formula, space group, system, theory, remark, result
pristine RuAl(110), -, "C atom (bonded to 3 C and Ru; one of 2 alike) of intact adsorbed tricarbonyl(2,3-dimethylbutadiene)ruthenium, coverage 1.00 per nm²", r2SCAN+rVV10, "at best metastable, as a reacted form is lower", min. C-C bond distance 1.42 Å; max. C-C bond distance 1.50 Å; d(C–Ru) 2.20 Å; Δz above the uppermost heavy atom of the adsorbate-free surface 4.2 Å
the product complex of the gas-phase ligand exchange SiH2I2 + Al(CH3)3 → SiHI2CH3 + AlH(CH3)2, -, singlet, r2SCAN-D4//ωB97X-D3(BJ), not checked against measurements, H − H(separated reactants) at 298 K -43.6 kJ mol⁻¹
RhAl (rhodium aluminide), Pm-3m, "isolated 1.05 nm thick (110) slab, 5 atomic layers, with 8 O atoms/nm² adsorbed in an ordered layer on the top face", RPBE on rescaled r2SCAN geometries, this method missed its lab check on elements' work functions, work function Φ averaged over both faces 5.23 eV
a free-standing (101) film of 5 cation layers cut from tetragonal (P42/nmc) Hf0.5Zr0.5O2, -, "indexed on a 3.6 × 3.6 × 5.2 Å cell, Hf and Zr in alternate planes, with 4 × (O replaced by NH) on each face per 45 Å² cell", r2SCAN+rVV10, the same calculation in HSE06 missed its lab check; sensitive to the arrangement of H; the k-mesh can miss a band edge, ionisation energy from the bulk band edge (face with the higher vacuum level) 6.02 eV; IE from the bulk valence band edge (lower-E_vac face) 5.96 eV
Al(Me-amd)I2 adsorbed on Al/Sc-terminated Al3Sc(111), -, "Me-amd: N,N'-dimethylacetamidinate", rev-vdW-DF2, "this method missed its lab check on binding energies; an adsorbate has partly split; some starts fell apart, so it may be short-lived", adsorption free energy in the harmonic approximation at 200 °C and 10 Pa -0.52 eV; adsorption free energy in the harmonic approximation at 300 °C and 10 Pa -0.20 eV; adsorption free energy in the harmonic approximation at 400 °C and 10 Pa 0.11 eV
one Ta atom on free-standing monolayer h-BN with a six-atom hole (one ring) whose 6 rim atoms each carry one H, -, where it lands, r2SCAN+rVV10, this method missed its lab check, magnitude of z relative to the sheet midplane 1.26 Å
SnO2 bulk, P42/mnm, etch reaction SnO2(s) + 4 Hhfac(g) → Sn(hfac)4(g) + 2 H2O(g), r2SCAN+rVV10, -, total reaction energy per atom removed 0.43 eV
substitutional Cl on the O site in amorphous Ga-Zn-O (Ga:Zn = 1:1), -, "at an O site originally bonded to Ga at 1.83 Å, Ga at 1.84 Å, Zn at 1.98 Å, Fermi level at the conduction band minimum, against ½Cl2 and ½O2", HSE06, a learned potential made the glass; not checked against measurements; one site in one model, formation energy of the defect in the +1 charge state 3.02 eV
perovskite compound SrTiO3, -, "(111) film at -3% biaxial strain, space group C2/m, pseudocubic axes a ≤ b ≤ c", LDA, the same calculation in PBEsol on the r2SCAN+rVV10 structure missed its lab check, optical dielectric constant along the a axis 6.27; high-frequency relative permittivity ε_∞ in the b direction 6.39; optical permittivity ε_∞ along c 6.39
corundum (alumina), -, "Be_Al, charge -1, Be relaxed off the site, no free-carrier scattering, 1e20 defects/cm³, averaged over directions", PBEsol (partly with r2SCAN force constants) + T-matrix and Boltzmann transport, the same calculation in r2SCAN missed its lab check on dopants that give free carriers; the defect's scattering is probably a little low, reduction in lattice thermal conductivity at 300 K 13 %; extra thermal resistivity at T = 300 K 4.2 m K/kW
"Sn-substituted InGaZnO4 (R3m, 11.1% of the Ga sublattice, 1.4×10²¹ cm⁻³)", -, "crystal with Ga and Zn in separate layers, periodic array of neutral dopants, at the undoped r2SCAN lattice, no spin-orbit coupling", r2SCAN, not checked against measurements, number of free electrons per dopant atom 1
intact O2 molecule in the interstitial space of amorphous In–Ga–Zn oxide (In/Ga/Zn = 1/3/6), -, "charge 0, as a triplet O2 molecule, with O bonded to no metal, and O bonded to no metal", r2SCAN, a learned potential made the glass, bond length d(O-O) 1.206 Å; highest harmonic wavenumber of the defect with the host atoms frozen 1589 cm^-1; mean q_Bader of that O -0.04 e
"O vacancy whose neighbors include 2 N in place of 2 O, near the interface of a-HfO2 on a-In2O3", -, 1.3 Å into the amorphous In2O3 from interface 1, TASK, one site in one model; a metastable level in HSE06; the glass itself may hold the carrier; the same calculation in HSE06 missed its lab check, (+1/0) charge transition level above the VBM of amorphous In2O3 0.81 eV
baddeleyite-type hafnium oxide, -, "Cr_Hf, charge -1, spin 3/2, about C1 symmetry, nucleus: Hf with 7 O at 2.04 to 2.27 Å, 3.29 Å from the atom with the most spin", HSE06, hardly checked against measurements for such a metal; the isotropic part lacks core polarization, ¹⁷⁷Hf isotropic hyperfine parameter a_iso 3.90 MHz; axial part (A∥ − A_iso)/2 of the ¹⁷⁷Hf hyperfine tensor 0.21 MHz
amorphous InGaZnO4 with 6.9 OH per nm², -, "surface Ga atom (bonded to 4 O, and to N of the adsorbate; 2.3 Å below the adsorbate-free surface's top heavy atom) beside intact adsorbed HNMe2, coverage 0.86 per nm²", PBEsol ΔSCF on r2SCAN+rVV10 geometries, "its lab check passed, but had no case like this; one small patch, and a learned potential made the glass; the surface is metastable, as it has a lower form; its calibration, in a metal, may not carry over", BE(Ga 2p3/2) relative to E_vac of the surface prior to adsorption (single-line experimental calibration) 1121.94 eV
dissociation of adsorbed cyclo[C(CH2CH3)CH2CH2CH2CH2CH2] into cyclo[C(CH2CH3)CH2CH2CH2CH2CH]* and H* on Mo(110), -, -, rev-vdW-DF2, not checked against measurements, "surface reaction energy ΔE, each adsorbate in its own cell -0.78 eV"